compound, symmetry, functional, result
ordered Cs0.25K0.5Li0.25Cl, No. 63, r2SCAN+rVV10 shifted to the HSE06 gap, refractive index at 589 nm for light polarized along a 1.59; refractive index along the b axis at 589 nm 1.59; real part of the refractive index for E ∥ c at 589 nm 1.58
Ni3NaO6, No. 12, r2SCAN+U shifted to the HSE06 gap, refractive index at 589 nm approximately along c* 2.17; refractive index along the b axis at 589 nm 2.88; refractive index n at 5° from [100] (λ = 589 nm) 2.88
YLiBr4, No. 10, r2SCAN+rVV10 shifted to the HSE06 gap, refractive index at 589 nm at 42° to the c axis 1.87; refractive index along the b axis at 589 nm 1.91; refractive index n at 23° from [100] (λ = 589 nm) 1.94
BiAgLi2F6, No. 146, r2SCAN shifted to the HSE06 gap + SOC, ordinary refractive index at 589 nm 1.74; real part of the refractive index for E ∥ c at 589 nm 1.71
Cs2AuF6, C2/m, r2SCAN shifted to the HSE06 gap, refractive index at 589 nm at 19° to the c axis 1.67; refractive index along the b axis at 589 nm 1.69; refractive index n at 19° from [100] (λ = 589 nm) 1.79
C18H16N4Pt, No. 15, r2SCAN+rVV10 shifted to the HSE06 gap, refractive index n at 25° from [100] (λ = 589 nm) 1.75; refractive index along the b axis at 589 nm 2.06; refractive index at 589 nm at 42° to the c axis 2.14
AuK2H3, No. 15, r2SCAN shifted to the HSE06 gap, refractive index at 589 nm nearly normal to the bc plane 1.96; refractive index at 589 nm at 5° to the c axis 2.11; refractive index along the b axis at 589 nm 2.28
NiNa4SeO6, No. 5, r2SCAN+U shifted to the HSE06 gap, "n(589 nm, E ⊥ ab) 1.79; refractive index at 589 nm nearly normal to the ac plane 1.85; refractive index n at 6° from [100] (λ = 589 nm) 1.86"
Ta2Eu2O7Cl2, No. 12, r2SCAN shifted to the HSE06 gap, refractive index at 589 nm approximately along c* 2.14; refractive index n at 4° from [100] (λ = 589 nm) 2.20; refractive index along the b axis at 589 nm 2.29
PuCdLiO5, No. 15, r2SCAN shifted to the HSE06 gap, refractive index n at 3° from [100] (λ = 589 nm) 2.28; refractive index along the b axis at 589 nm 2.29; refractive index at 589 nm approximately along c* 2.33
TiCuKS3, No. 11, r2SCAN shifted to the HSE06 gap, refractive index n at 28° from [100] (λ = 589 nm) 2.68; refractive index along the b axis at 589 nm 3.42; refractive index at 589 nm at 50° to the c axis 3.98
Ti4CaN6, No. 63, r2SCAN shifted to the HSE06 gap, refractive index at 589 nm for light polarized along a 3.57; refractive index along the b axis at 589 nm 3.25; real part of the refractive index for E ∥ c at 589 nm 3.68
BiGaHfO5, C2/c, r2SCAN shifted to the HSE06 gap, refractive index at 589 nm at 23° to the c axis 2.19; refractive index along the b axis at 589 nm 2.26; refractive index n at 47° from [100] (λ = 589 nm) 2.27
SnAg2Se3, No. 36, r2SCAN+rVV10 shifted to the HSE06 gap, refractive index at 589 nm for light polarized along a 3.11; refractive index along the b axis at 589 nm 2.84; real part of the refractive index for E ∥ c at 589 nm 2.10
BiAsS3, Pnma, r2SCAN+rVV10 shifted to the HSE06 gap, refractive index at 589 nm for light polarized along a 4.19; refractive index along the b axis at 589 nm 4.96; real part of the refractive index for E ∥ c at 589 nm 4.26
Cr2BaSe4, No. 59, r2SCAN+rVV10 shifted to the HSE06 gap, refractive index at 589 nm for light polarized along a 3.52; refractive index along the b axis at 589 nm 3.27; real part of the refractive index for E ∥ c at 589 nm 3.77